| Crystal | Symmetry | System | Theory | Remark | Result |
|---|---|---|---|---|---|
| interstitial Ru in amorphous ZrSiO4 | - | Fermi level at mid-gap | r2SCAN+rVV10 on r2SCAN geometries | not checked against measurements; a learned potential made the glass | q of the most stable charge state 1 e |
| an extra Mo atom in amorphous TeO2 | - | Fermi level at mid-gap | r2SCAN+rVV10 on r2SCAN geometries | not checked against measurements; a learned potential made the glass; no lower charge was tried | q of the most stable charge state 0.00 e |
| additional Fe atom in carbon-doped oxide (SiCOH) with one methyl per Si atom | - | Fermi level at mid-gap | r2SCAN+rVV10 on r2SCAN geometries | not checked against measurements; the glass is a bond-switching model; a higher charge may be more stable | q of the most stable charge state 1 e |
| cubic silicon (Si) | Fd-3m, no. 227 | S dopant on the Si lattice site at the Shockley partial with 30° between its line and Burgers vector, Burgers vector 1/6⟨112⟩, line along ⟨110⟩, glide plane (111), core structure: glide set, with its core atoms paired along the line, one defect per 15.4 Å of line | HSE06 on r2SCAN geometries | not checked against measurements | equilibrium charge state q at the dislocation core for EF = E_VBM + Eg/2 0.00 e; thermodynamically stable defect charge state in bulk, midgap Fermi level 1 e; (+2/+1) transition level above the bulk valence band maximum for the defect in bulk material 0.55 eV; (+1/0) transition level above the bulk valence band maximum for the defect in bulk material 0.92 eV |
| SiC | F-43m | Cu on Si's site at the C core of the 90° Shockley partial, Burgers vector 1/6⟨112⟩, line along ⟨110⟩, glide plane (111), core structure: glide set, with the double-period reconstruction, one defect per 12.3 Å of line | HSE06 on r2SCAN geometries | not checked against measurements | equilibrium charge state q at the dislocation core for EF = E_VBM + Eg/2 0.00 e; thermodynamically stable defect charge state in bulk, midgap Fermi level 0.00 e; charge transition level ε(+1/0) at the dislocation core, relative to the bulk VBM 0.61 eV; charge transition level ε(0/-1) at the dislocation core, relative to the bulk VBM 1.33 eV; (+1/0) transition level above the bulk valence band maximum for the defect in bulk material 0.16 eV; (0/-1) transition level above the bulk valence band maximum for the defect in bulk material 1.39 eV |
| interstitial Rh in amorphous Zr2Al2O7 | - | Fermi level at mid-gap | DFT-r2SCAN | not checked against measurements; a learned potential made the glass | q of the most stable charge state 1 e |
| cubic indium(III) phosphide (InP) | F-43m, no. 216 | substitutional Al on the In site at the In-core 30° Shockley partial, Burgers vector 1/6⟨112⟩, line along ⟨110⟩, glide plane (111), core structure: glide set, with its core atoms paired along the line, one defect per 16.7 Å of line | HSE06 on r2SCAN geometries | not checked against measurements | stable q (core site, EF 65% of the way from VBM to CBM) 0.00 e; ground-state charge of the defect in bulk material away from the dislocation, Fermi level 65% of the gap above the valence band edge 0.00 e |
| cubic gallium(III) arsenide (GaAs) | F-43m, no. 216 | As-site N at the 90° Ga-core Shockley partial, Burgers vector 1/6⟨112⟩, line along ⟨110⟩, glide plane (111), core structure: glide set, with the double-period reconstruction, one defect per 16.0 Å of line | HSE06 on r2SCAN geometries | not checked against measurements | equilibrium charge state q at the dislocation core for EF = E_VBM + Eg/2 0.00 e; thermodynamically stable defect charge state in bulk, midgap Fermi level 0.00 e |
| an extra Au atom in fluorosilicate glass (SiOF) with 7% F | - | Fermi level at mid-gap | PBEsol on r2SCAN geometries | not checked against measurements; the glass is a bond-switching model | q of the most stable charge state 1 e |
| GaN | P63mc | O on N's site at the perfect basal screw dislocation, Burgers vector 1/3⟨11-20⟩, line along ⟨11-20⟩, core structure: shuffle set, in the middle of a six-membered ring, one defect per 12.7 Å of line | HSE06 on r2SCAN geometries | not checked against measurements | equilibrium charge state q at the dislocation core for EF = E_VBM + Eg/2 1 e; thermodynamically stable defect charge state in bulk, midgap Fermi level 1 e |
| one Ag interstitial in phosphorus-doped silica glass with one P per eight Si | - | Fermi level at mid-gap | DFT-r2SCAN | not checked against measurements; the glass is a bond-switching model | q of the most stable charge state 1 e |
| an extra Ag atom in amorphous GeSe | - | Fermi level at mid-gap | DD-PBE0 on r2SCAN geometries | not checked against measurements; a learned potential made the glass; no lower charge was tried | q of the most stable charge state -1 e |
| interstitial Sn in amorphous La2O3 | - | Fermi level at mid-gap | PBEsol on r2SCAN geometries | not checked against measurements; a learned potential made the glass; this method may prefer other sites | q of the most stable charge state 2 e |
| interstitial W in amorphous SiO2 | - | Fermi level at mid-gap | DD-PBE0 on r2SCAN geometries | not checked against measurements; a learned potential made the glass; no lower charge was tried; this method may prefer other sites | q of the most stable charge state 1 e |
| extra Y atom in porous organosilicate dielectric (SiCOH) with 2 CH3 : 3 Si | - | Fermi level at mid-gap | HSE06 on r2SCAN geometries | not checked against measurements; the glass is a bond-switching model; a higher charge may be more stable | q of the most stable charge state 1 e |